| crystal | system | method | remark | energy of molecular adsorption, with negative values meaning bound [eV] |
|---|---|---|---|---|
| amorphous Al$_2$O$_3$ surface with an OH density of 7.2 nm⁻² | MoO2Br2 adsorbed on a full inhibitor layer of bis(dimethylamino)dimethylsilane (bound by SiMe2(NMe2)2 + H* → SiC4H12N* + C2H7N; 1.8 per nm²), 1.11 nm² surface unit cell | optB88-vdW//r²SCAN+rVV10 | not checked against measurements; includes a rearrangement of the surface; one patch of a glass that a learned potential made; the slab has a lower form | -1.26 |
| amorphous Si$_3$N$_4$ with surface densities of 4.3 NH$_2$ and 4.3 NH per nm² | butylamine adsorbed, 1.16 nm² surface unit cell | rev-vdW-DF2//r²SCAN+rVV10 | not checked against measurements; one patch of a glass that a learned potential made; the slab has a lower form | -0.82 |
| amorphous Si$_2$N$_2$O surface terminated with 1.7 NH$_2$, 3.4 OH and 3.4 NH groups per nm² | MoCl5 adsorbed on a full inhibitor layer of (dimethylamino)trimethylsilane (bound by SiMe3(NMe2) + H* → SiC3H9* + C2H7N; 2.5 per nm²), less one molecule per cell,, 1.18 nm² surface unit cell | rev-vdW-DF2//r²SCAN+rVV10 | not checked against measurements; one patch of a glass that a learned potential made; the slab has a lower form | -0.61 |
| bare TiN(100) slab | Mo(C6H6)2 adsorbed on a full inhibitor layer of bis(dimethylamino)dimethylsilane (bound by SiMe2(NMe2)2 → SiC4H12N* + C2H6N*; 1.1 per nm²), 1.78 nm² surface unit cell | optB88-vdW//r²SCAN+rVV10 | not checked against measurements; a structure isn't fully relaxed; its electronic state is in doubt | -0.84 |